Q: What does PBEsol give for NbTaCN [Cm, #8] (Cm site ordering, fraction of unlike pairs = 75%)?
A: The density of states within about 0.4 eV of the Fermi level is 0.505 states/eV per atom.

Q: What does PBE give for LiFeNbO4 [Imma] (+2.4% uniaxial strain along [100])?
A: The density of states within about 0.4 eV of the Fermi level is 0.346 states/eV per atom, the spin polarisation near the Fermi level is -86.77 % and the largest spin moment on one atom is 3.590 μB.

Q: What does PBEsol give for TiTa5C6 [Cmmm, #65] (uniaxially strained by +1.5% along [100]) (remark: doubtful)?
A: The density of states within about 0.4 eV of the Fermi level is 0.308 states/eV per atom.

Q: What does PBE give for SnCdTe2 [Cmmm, #65] (+1.5% [010]/[001] shear strain) (remark: doubtful)?
A: The density of states within about 0.4 eV of the Fermi level is 0.215 states/eV per atom.

Task: estimate the TPSS result for Nb3Si5C4Ge4 [Pm, #6].
Answer: density of states within about 0.4 eV of the Fermi level 0.332 states/eV per atom

Q: What does LDA give for Nb2TaVN4 [P-6m2, #187] (P-6m2 site ordering, fraction of unlike pairs = 9%)?
A: The density of states within about 0.4 eV of the Fermi level is 0.180 states/eV per atom.

Task: estimate the PBE result for ZrSnSe4 [Imma] (-1% biaxial strain in the (100) plane).
Answer: density of states within about 0.4 eV of the Fermi level 0.271 states/eV per atom, energy relative to the unstrained cell 1.075 meV/atom and mean in-plane stress, positive in tension -0.587 GPa

Q: What does LDA give for NbSiC2 [P3m1, #156] (P3m1 site ordering, fraction of unlike pairs = 12%)?
A: The density of states within about 0.4 eV of the Fermi level is 0.252 states/eV per atom.

Q: What does optB86b-vdW give for MoVGe4 [P2_1/m, #11] ([100] axis strained by -3%, remaining dimensions unchanged)?
A: The density of states within about 0.4 eV of the Fermi level is 0.430 states/eV per atom.

Q: What does LDA give for In2Pd8Se [P4/mmm, #123]?
A: The density of states within about 0.4 eV of the Fermi level is 0.355 states/eV per atom.

Q: What does LDA give for AlCrTiC [P3m1, #156] (uniaxially strained by +3% along [0001])?
A: The density of states within about 0.4 eV of the Fermi level is 0.633 states/eV per atom.

Task: estimate the WC result for orthorhombic TiLaO3 [Pnma, #62] (-1.5% (001) biaxial strain) (remark: doubtful: the average over energy may be far from the value at the Fermi level itself, and can even change the other way).
Answer: density of states within about 0.4 eV of the Fermi level 0.425 states/eV per atom

Q: What does PBEsol give for ordered Ta0.5Nb0.5Mo2P3 [Cm, #8] (-4.5% (100) biaxial strain, out-of-plane dimension fixed) (remark: doubtful: the average over energy may be far from the value at the Fermi level itself, and can even change the other way)?
A: The density of states within about 0.4 eV of the Fermi level is 0.385 states/eV per atom.

Task: estimate the PBE+D3(BJ) result for Cd6S3Se2Te [P4/mmm, #123] (remark: doubtful).
Answer: density of states within about 0.4 eV of the Fermi level 0.154 states/eV per atom

Task: estimate the LDA result for ordered CuZnAs0.25P0.75 [P-43m, #215] (-1.5% (001) biaxial strain).
Answer: density of states within about 0.4 eV of the Fermi level 0.089 states/eV per atom and mean in-plane stress, positive in tension -1.421 GPa

Task: estimate the GFN1-xTB (tight binding) result for NbSSe [P-3m1] (P-3m1 order with 15% unlike pairs).
Answer: density of states within about 0.4 eV of the Fermi level 1.046 states/eV per atom and energy relative to the P-6m2 order with 30% unlike pairs -4.623 meV/atom